Simulation summary

* monoclinic Sr2La3Nb3O14 (#5): r2SCAN with the gap of HSE06, with independent particles 193 nm refractive index (RI) of the film 2.16
* tetragonal LiCrSb4O8 (#117), gap: HSE06, wavelength: 193, period: 100, width: 30, height: 150: r2SCAN with the gap of HSE06, with independent particles 193 nm refractive index (RI) of the film 2.41, optical constant k of the film at 193 nm 1.13
* rhombohedral YIrH6 (#166), gap: G0W0, wavelength: 193, period: 100, width: 30, height: 150: r2SCAN with the gap of G₀W₀@r2SCAN, with independent particles 193 nm refractive index (RI) of the film 2.49, optical constant k of the film at 193 nm 1.58
* CdPt3O6 (Cmmm), gap: HSE06, wavelength: 193, period: 100, width: 30, height: 150: r2SCAN with the gap of HSE06, with independent particles 193 nm refractive index (RI) of the film 2.09, optical constant k of the film at 193 nm 1.48